Calculated properties

Task: estimate the DFT (r2SCAN) result for Al vacancy (V_Al) diffusion in scandium trialuminide (Al3Sc) (Pm-3m) (self-diffusion, μ limits set by elemental reference phases or by vacancy formation energy reaching zero, no competing compounds included) (remark: this method missed its lab check; diffusion in real samples may be far faster).
Answer: E_a for diffusion, equilibrium c_v, Al-rich 2.57 eV and E_a for diffusion, equilibrium c_v, Sc-rich 1.91 eV

Q: What does rev-vdW-DF2 on r2SCAN+rVV10 geometries give for the reaction Si-O + HF → Si-F + H-O of one molecule with one Si-O bond in hydrogen-free silicon oxycarbide glass with 9 atomic percent carbon (simulated as Si42C10O64) (attack at the Si of one SiO4 unit, 1.63 Å bond taken as typical, leaving O shared by 2 Si with a bridging angle of 134°) (remark: the same calculation in r2SCAN+rVV10 missed its lab check on reaction energies; the glass is a bond-switching model; the attacked bond doesn't fully break)?
A: The ΔE_r with respect to the isolated gas molecule and the empty glass host (exothermic if < 0) is 0.24 eV.

Q: What does r2SCAN-D4//ωB97X-D3(BJ) give for gaseous GeCl3(NCO) (name: trichloro(isocyanato)germane) (remark: not checked against measurements)?
A: The IP_vert is 10.90 eV, the adiabatic IE is 10.74 eV, the electron affinity (vertical) is 0.67 eV, the AEA is 2.08 eV and the vertical electron detachment energy of the anion is 3.66 eV.

Q: What does HSE06 on r2SCAN geometries give for an O atom (bonded to 2 In and 2 Zn; 2.80 Å from the defect) (the higher in coupling of 2 such) at an O vacancy (charge +2; the missing O was bonded to 1 Ga and 3 Zn; nearest metals Ga at 1.8 Å, Zn at 2.0 Å, Zn at 2.2 Å, Zn at 2.7 Å and In at 3.6 Å) in a-InGaZnO (In:Ga:Zn = 2:1:2) (remark: such values missed their lab check; a learned potential made the glass)?
A: The NQCC C_Q for ¹⁷O is 3.56 MHz.

Task: estimate the HSE06 on r2SCAN geometries result for an O atom (bonded to 1 In and 3 Zn; 3.19 Å from the defect) at an O vacancy (charge 0; the missing O was bonded to 1 In, 1 Ga and 2 Zn; nearest metals In at 1.5 Å, Ga at 1.8 Å, Zn at 1.8 Å, Zn at 2.8 Å and Ga at 3.7 Å) in a-InGaZnO (In:Ga:Zn = 2:1:1) (remark: such values missed their lab check; a learned potential made the glass).
Answer: NQCC C_Q for ¹⁷O 1.83 MHz

Q: What does r2SCAN-D4//ωB97X-D3(BJ) give for the gas-phase dissociative electron attachment e⁻ + IrCp(thf) → IrCp⁻ + THF (thf: tetrahydrofuran) (remark: not checked against measurements; a ground state's spin is unsure)?
A: The thermodynamic threshold (T = 0 K) is 0.03 eV.

Q: What does DFT (PBEsol) give for Lu-doped wurtzite GaN with Lu on 16.7% of cation sites ((0001) monodomain film, in-plane biaxial strain 0%, a single quasi-random Ga40Lu8N48 configuration) (remark: not checked against measurements)?
A: The elastic constant C11 is 287 GPa, the elastic constant C12 is 128 GPa, the elastic constant C13 is 110 GPa, the elastic constant C33 is 280 GPa and the elastic constant C44 is 76 GPa.

Task: estimate the r2SCAN+rVV10 result for Ga-doped wurtzite Al0.83Sc0.17N with Ga on 50% of cation sites (relaxed lattice parameters and positions (zero stress), one Ga24Al16Sc8N48 SQS, no configurational averaging) (remark: this method missed its lab check).
Answer: k_t^2 6.2 %

Task: estimate the ωB97X-D3(BJ) result for gaseous GeF4(SMe2) (name: (dimethyl sulfide)tetrafluorogermanium).
Answer: ZPE correction 2.406 eV

Q: What does rev-vdW-DF2 on r2SCAN+rVV10 geometries give for single Cu atom on free-standing monolayer 1H-MoS2 with a V_MoS3 vacancy complex (one Mo and three neighbouring S, cut from the upper face) (remark: the same calculation in r2SCAN+rVV10 missed its lab check)?
A: The binding strength at the deepest site, measured from the isolated atom (positive if bound) is 3.67 eV and the lowest-energy-site energy with respect to an adatom on the pristine monolayer is -2.32 eV.

Task: estimate the LDA + Kubo-Greenwood on PBEsol geometries result for amorphous Rh65Al35 (melt-quenched, atoms at rest) (remark: the same calculation in r2SCAN missed its lab check on glasses; a learned potential made the glass).
Answer: residual dc resistivity 134 micro-ohm cm

Q: What does PBEsol ΔSCF on r2SCAN+rVV10 geometries give for a C atom (in C6H5CoO; bonded to H, 2 C and Co; one of 5 alike) of reacted CoCp(CO)2 (split into C6H5CoO (on W) and CO (on W)) on bare W(110) slab (at a coverage of 0.88/nm²) (remark: its lab check passed, but had no case like this; other products may be lower)?
A: The C 1s core-level binding energy relative to E_F (calibrated against one experimental peak) is 284.62 eV.